DFT results

Formula & System & Functional & Remark & Segregation energy at the most favourable site relative to the corresponding bulk NiSi site, negative if bound [eV] \\
\hline
C_Si substitutional defect at the (101) twin boundary of MnP-type NiSi & GB solute coverage = 0.99 atoms nm⁻² & DFT-PBEsol & not checked against measurements; a lower structure may exist & -0.29 \\